Simulation summary

Formula, Case, Theory, Remark, Mean optical permittivity
tetragonal (P42/nmc) ZrO2 with La on 12.5% of the cation sites and Ta on 12.5% of the cation sites, "stress-free, one quasi-random Zr24La4Ta4O64 cell", HSE06 hybrid DFT, "not checked against measurements; the tetragonal cell is distorted, and is tetragonal only on average", 4.64
charge-compensated Ta-doped monoclinic HfO₂ (P21/c) with Ta on 12.5% of the metal sites and metal vacancies on 3.12% of the metal sites, "no applied stress, one SQS realization with cell contents Hf₂₇Ta₄O₆₄", r2SCAN+rVV10, not checked against measurements, 4.66
t-phase ZrO₂ (space group P42/nmc) with 12.5 cation% In and 12.5 cation% Nb, "no applied stress, one SQS realization with cell contents Zr₂₄In₄Nb₄O₆₄", r2SCAN+rVV10, not checked against measurements, 5.14
t-phase ZrO₂ (P42/nmc) doped with 3.12% La (cation-site basis) and 1.56% F (anion-site basis), "no applied stress, one SQS realization with cell contents Zr₃₁LaO₆₃F", r2SCAN+rVV10, not checked against measurements, 5.05
"(La,Sc):Hf₀.₅Zr₀.₅O₂, tetragonal P42/nmc, 3.12% La plus 3.12% Sc cation-site substitution with compensating vacancies on 1.56% of O sites", "no applied stress, one SQS realization with cell contents Hf₁₅Zr₁₅LaScO₆₃", GGA-PBEsol, "not checked against measurements; the tetragonal cell is distorted, and is tetragonal only on average", 5.29
"ZrO₂:(Ta,N) in the polar Pca2₁ phase, 3.12% cation-site Ta and 1.56% anion-site N", "no applied stress, one SQS realization with cell contents Zr₃₁TaO₆₃N", HSE06 hybrid DFT, not checked against measurements, 4.76
t-Hf₀.₅Zr₀.₅O₂:Ga (P42/nmc) with 6.25% Ga on the cation sublattice and 1.56% charge-compensating V_O on the O sublattice, "on a (001) polar-phase template at -3% epitaxial strain, in its own energetically favored orientation, one Hf₁₅Zr₁₅Ga₂O₆₃ quasirandom configuration", r2SCAN meta-GGA, "not checked against measurements; the tetragonal cell is distorted, and is tetragonal only on average", 4.78
tetragonal P42/nmc Hf₀.₅Zr₀.₅O₂ with Si substituting 18.8% of the cations, "no applied stress, one SQS realization with cell contents Hf₁₃Zr₁₃Si₆O₆₄", r2SCAN meta-GGA, "not checked against measurements; the tetragonal cell is distorted, and is tetragonal only on average; the cell is held, and may deform if free", 4.56